Computed values

When Rb7SmFe6O2(PO4)8 (P-1) is calculated with r2SCAN+U, the bulk modulus B is 52 GPa.
When orthorhombic Sc3AlO6 (Cmc2_1) is calculated with r²SCAN, the bulk modulus B is 176 GPa.
We ran r2SCAN+rVV10 on triclinic C12H8Cl2FeO4S8 (P-1) and found that its bulk modulus B is 16 GPa.
We ran r²SCAN on NaSmTiO4 (P4/nmm) and found that its bulk modulus B is 126 GPa.